DFT results

Compound & Space group & System & Theory & Remark & Surface energy [J/m2] \\
\hline
ZnAlCrO4(001) surface & P4122, tetragonal & - & r²SCAN & - & 1.71 \\
hexagonal Laves phase Mn2Co3Ge(10-11) surface & P63/mmc, hexagonal & - & r²SCAN & - & 1.94 \\
TaNi2Ir(001) surface & I4/mmm, tetragonal & nonmagnetic calculation & r²SCAN & - & 2.72 \\
disodium ditungstate(010) surface & P21/c, monoclinic & - & r²SCAN & - & 0.13 \\
Rb2CdO2(011) surface & Pbcn, orthorhombic & - & r2SCAN+rVV10 & - & 0.58 \\
Ti3C(01-17) surface & P-3m1, trigonal & - & GGA-PBEsol & - & 2.02 \\
LiCaMg3N3(10-14) surface & R3m, rhombohedral & - & r2SCAN+rVV10 & may be polar & 1.18 \\
Ca3GeO & R-3m & (10-11) surface & r²SCAN & - & 1.03 \\
Ta2Co3Si & P63/mmc & (10-12) surface & r²SCAN & - & 2.91 \\
BiMg4Se2I(101) surface & I-4, tetragonal & - & r²SCAN & - & 0.44 \\
LiBTeO5 & Cc & (11-1) surface & r²SCAN & perhaps lowered by a distortion & 1.38 \\
MgZn2Cl6 & P-31m & (10-12) surface & r2SCAN+rVV10 & - & 0.22 \\
cadmium monouranate(001) surface & P21/c, monoclinic & - & r²SCAN & - & 0.84 \\
CoPt2Al2(105) surface & I4/mmm, tetragonal & nonmagnetic calculation & GGA-PBEsol & - & 1.87 \\
Ba4Bi2Te(310) surface & I-42d, tetragonal & - & r2SCAN+rVV10 & may be polar & 0.65 \\
Ag2HgSnS4(001) surface & I-42m, tetragonal & - & r²SCAN & may be polar & 0.86 \\